Calculated properties

scalar-relativistic r²SCAN predicts that a free pair of neutral sodium and silver atoms (lowest electronic state found, spin-unrestricted) (remark: spin-contaminated, so the true ground state's may differ) has a net number of unpaired electrons at 1.1 Å of 0.00 and a net number of unpaired electrons at 1.2 Å of 0.00.